With LDA, we obtain for Ca3Mg2AgTl6Al3 [F222] a density of states within about 0.4 eV of the Fermi level of 0.318 states/eV per atom.

Calculations on Ir-site Cd (Cd_Ir) (12-fold site) in Ir3Si [I4/mcm] (with 16.7% cadmium) with r2SCAN yield a density of states within about 0.4 eV of the Fermi level of 0.470 states/eV per atom.